Na2Li2Se3S in P3m1 was studied in SCAN (remark: doubtful: it includes the strain energy of another functional's geometry), where its energy of mixing from NaLiS2 and NaLiSe2 in the P3m1 structure equals 13.94 meV/atom.